First-principles data

Compound & Space group & Case & Theory & Remark & ⁷³Ge isotropic HF parameter a [MHz] & Anisotropic ⁷³Ge hyperfine coupling constant b (A∥ = a + 2b) [MHz] \\
\hline
diamond-cubic Ge & Fd-3m & S on Ge's site next to a vacancy of Ge, at the measured lattice, charge -1, spin 1/2, about Cs symmetry, nucleus: Ge with 4 Ge at 2.46 to 2.53 Å, 2.53 Å from the atom with the most spin, mean of 2 alike & DD-PBE0 on HSE06 geometries & probably depends on the cell's size; sensitive to the k-mesh; the isotropic part lacks core polarization & -23.6 & -3.04 \\